## clean (10-10)-oriented AlN surface, surface N atom (bonded to 3 Al, and to B of the adsorbate; level with the adsorbate-free surface's top heavy atom) beside reacted B2H6 (rearranged), θ = 1.08 nm⁻²
r²SCAN+rVV10 results
remark: other products may be lower
minimum N–Al bond length: 1.87 angstrom
d<sub>max</sub>(N–Al): 1.88 angstrom
N–B bond length to the adsorbate: 1.51 angstrom